## intermetallic TaCo<sub>2</sub> in I4/mmm, #139
LAK results
net moment: 1.04 μB/atom

## intermetallic La<sub>2</sub>Co<sub>2</sub>ZnCd in P-3m1, #164, fixed La<sub>2</sub>Pd<sub>2</sub>ZnCd cell
r2SCAN+rVV10 results
net moment: 0.33 μB/atom

## Mn6Te5S in R3
r2SCAN+rVV10 results
net moment: 0.00 μB/atom

## Fe2Co2Cu5Au3 in Cm, -1.5% biaxial strain in the (001) plane
HSE12s results
net moment: 0.94 μB/atom

## lanthanum iron gallium carbide La<sub>2</sub>FeGaC in P4/mmm, #123
PBEsol results
net moment: 0.08 μB/atom

## MnCo<sub>3</sub>Te<sub>2</sub>Se<sub>2</sub> in Cmm2, #35
vdW-DF-cx results
net moment: 0.23 μB/atom

## erbium platinum antimonide ErPtSb in P4<sub>2</sub>/mmc, #131
rMS-RPBEl results
net moment: 0.92 μB/atom

## TiMnCoPt in Pmmm
LDA results
net moment: 0.47 μB/atom